| Crystal | Symmetry | System | Theory | Remark | Result |
|---|---|---|---|---|---|
| bare TiN(100) | - | pyridine adsorbed, 1.16 nm² cell | transition-state theory on optB88-vdW//r2SCAN+rVV10 | not checked against measurements | Arrhenius activation energy of molecular desorption (250 °C) 1.04 eV; log10 of the rate constant of molecular desorption in s⁻¹ (150 °C) 5.8; log10 of the rate constant of molecular desorption in s⁻¹ (250 °C) 8.2; log10 of the rate constant of molecular desorption in s⁻¹ (350 °C) 9.8; log10 of the rate constant of molecular desorption in s⁻¹ (450 °C) 10.9 |
| gaseous HfCpCl2⁻ | - | singlet, anion of: dichloro(cyclopentadienyl)hafnium | r2SCAN-D4//ωB97X-D3(BJ) | a ground state's spin is unsure | electronic energy of the triplet relative to the singlet -0.02 eV |
| gaseous Mo(C6H6)2 | - | name: bis(benzene)molybdenum | ωB97M-V without VV10//ωB97X-D3(BJ) | - | dipole moment 0.00 D |
| reaction NiCp(NO)* → Ni(cyclo[CCHCHCHCH])(NO)* + H* on Al/Ni-terminated NiAl(110) | - | - | rev-vdW-DF2 | - | C-H distance in the transition state (breaking bond) 1.69 Å; magnitude of the transition state's imaginary frequency (rigid slab) 972 cm-1; net Bader charge on the adsorbate in the transition state -2.09 e; zero-point correction to the forward barrier -0.21 eV |
| gaseous WHCl | - | name: chlorohydridotungsten | ωB97M-V//ωB97X-D3(BJ) | - | ground-state spin multiplicity 5 |
| O⁻ formation from gaseous SbOBr3 by electron-induced ion-pair dissociation, leaving SbBr3⁺ | - | - | r2SCAN-D4//ωB97X-D3(BJ) | not checked against measurements | thermochemical threshold energy at 0 K 10.55 eV |
| a-Si2N2O with NH2, OH and NH surface densities of 1.7, 3.4 and 3.4 nm⁻² | - | reaction N-H* + Si2H6 → N-SiH3* + SiH4, 1.18 nm² periodic slab, gas held at 10 Pa | transition-state theory on ωB97M-V//r2SCAN+rVV10 | r2SCAN+rVV10 missed its lab check on sticking probabilities; its edge-sharing tetrahedra may be unusually reactive; one patch of a glass that a learned potential made; the slab has a lower form; with estimated vibrations | log10 of the rate constant of the reaction from the adsorbed state in s⁻¹ (250 °C) -4.8 |
| adsorbed PF3 on the (111) surface of nickel | - | 0.85 nm² of surface per periodic cell | rev-vdW-DF2 | not checked against measurements | mean adsorption energy per adsorbate (negative if bound) (1.2 per nm²) -1.43 eV; mean adsorption energy per adsorbate (negative if bound) (2.4 per nm²) -1.45 eV; mean adsorption energy per adsorbate (negative if bound) (3.5 per nm²) -1.46 eV; mean adsorption energy per adsorbate (negative if bound) (4.7 per nm²) -1.48 eV; mean adsorption energy per adsorbate (negative if bound) (5.9 per nm²) -1.02 eV |
| tetragonal (P42/nmc) HfO2 with La on 12.5% of the cation sites, Ce on 6.25% of the cation sites and compensating vacancies on 3.12% of the O sites | - | stress-free, one quasi-random Hf26La4Ce2O62 cell | r2SCAN+rVV10 | not checked against measurements; the tetragonal cell is distorted, and is tetragonal only on average | calculated band gap (counting any defect levels) 1.76 eV |
| hydroxylated (0001) surface of α-Al2O3 with a bridging OH density of 15.3 nm⁻² | - | O atom (bonded to C; accepting 2 H bonds from O) of intact adsorbed CF3COOH, coverage 0.73 × 10¹⁴ cm⁻² | HSE06 ΔSCF on r2SCAN+rVV10 geometries | its lab check passed, but had no case like this; partly dissociated, with a bond stretched by over 18% | core-level O 1s binding energy (from the vacuum level of the adsorbate-free surface, calibrated to one measured line) 536.66 eV; core-level O 1s binding-energy shift (relative to the substrate's own line) 2.50 eV |
| amorphous In-Ga mixed oxide with a molar In-to-Ga ratio of 1:1 | - | O atom (bonded to 1 In and 2 Ga at 1.82 to 2.15 Å), defect-free quenched configuration #4 | r2SCAN with semicore states | such values missed their lab check; a learned potential made the glass | quadrupole coupling C_Q of ¹⁷O 5.36 MHz |
| α-quartz silica | P3221, No. 154 | substitutional C impurity at the O site, charge +1, spin 1/2, about C1 symmetry, nucleus: C with 1 O at 1.38 Å and 2 Si at 1.84 to 1.85 Å, part of the defect and with the most spin | r2SCAN on HSE06 geometries | this charge is never the stable one; in a test radical the isotropic part was over 25% off the all-electron value | isotropic ¹³C hyperfine coupling a 160 MHz; axial ¹³C hyperfine coupling b (A∥ = a + 2b) 69.9 MHz |
| amorphous Si3N4 with 4.3 NH2 and 4.3 NH per nm² | - | reaction [C5H7O2]* + MoO2Cl2 → Cl* + [C5H7O2]MoO2Cl at a full inhibitor layer of acetylacetone (enol) (bound by Hacac + NH2* → C5H7O2* + NH3; 3.4 per nm²), less one molecule per cell,, 1.16 nm² cell, gas at 10 Pa | transition-state theory on HSE06-D3(BJ)//r2SCAN+rVV10 | not checked against measurements; its edge-sharing tetrahedra may be unusually reactive; one patch of a glass that a learned potential made; the slab has a lower form; with estimated vibrations | log10 of the net rate per site in s⁻¹, ignoring competing reactions (250 °C) -18.7; log10 of the net rate per site in s⁻¹, ignoring competing reactions (400 °C) -14.8; log10 of the net rate per site in s⁻¹, ignoring competing reactions (550 °C) -12.4 |
| gas-phase ion-pair formation e⁻ + TeMeBr → TeBr⁻ + CH3⁺ + e⁻ | - | - | r2SCAN-D4//ωB97X-D3(BJ) | not checked against measurements | thermochemical threshold energy at 0 K 9.89 eV |
| gas-phase dissociative ionization e⁻ + 1-C6H12 → CH2CHCH2CH2⁺ (rearranged) + C2H5 + 2 e⁻ | - | parent molecule: 1-hexene | B2GP-PLYP-D3(BJ)//ωB97X-D3(BJ) | this method's mean absolute error is over its lab check's limit | thermochemical threshold energy at 0 K 10.19 eV |
| one lithium atom on free-standing monolayer 1H-WS2 with one tungsten vacancy | - | - | HSE06+rVV10 on r2SCAN+rVV10 geometries | the same calculation in r2SCAN+rVV10 missed its lab check | binding energy (at its deepest site, against the free atom, positive if bound) 4.59 eV; energy relative to the free atom (at the transition state for passing through) -3.85 eV; energy relative to an adatom on the pristine sheet (at its deepest site) -3.17 eV; energy relative to an adatom on the pristine sheet (at the transition state for passing through) -2.43 eV |